Computed values

compound & space group & theory & remark & m_h* (harmonic average over directions) [m_e] \\
\hline
Ca₄Mg₂As₂BiSb & Cm & DFT (PBEsol) & - & 0.428 \\
SnZn₅S₅Se & Pm & r2SCAN meta-GGA & doubtful & 0.664 \\
C13H9BrN2O2S & P21/c & rVV10 & doubtful & 5.831 \\
C₄H₅N₃O₅ & P1̄ & HSE06+D3(BJ) & doubtful & 3.266 \\